Computed values

| compound | space group | functional | remark | magnetic moment [μ_B/atom] |
|---|---|---|---|---|
| HfCrC | P4/nmm | r²SCAN | - | 0.00 |
| Sc2ZnAl3 | P6_3/mmc | r²SCAN | - | 0.10 |
| Tl2C15F2 | Pm | r2SCAN+rVV10 | - | 0.00 |
| CuZnBS3 | C222_1 | HSEsol | - | 0.00 |
| PbNiF8 | P-1 | PBE | - | 0.00 |
| Rb2MnP2O7 | Cm | r2SCAN+U | - | 0.00 |
| Si2AsPH2 | P2_1 | r²SCAN | - | 0.00 |
| GdRh2BeSi | I4mm | r²SCAN | - | 1.48 |
| LiSrGaAs2 | P2/m | r²SCAN | - | 0.00 |
| SmTmO2Cl2 | Pmma | PBE | 4f moments left out | 0.00 |
| TlTaO3 | R3m | r²SCAN | - | 0.00 |
| CsCrO2 | R-3m | r2SCAN+U | the magnetic order is undecided | 0.75 |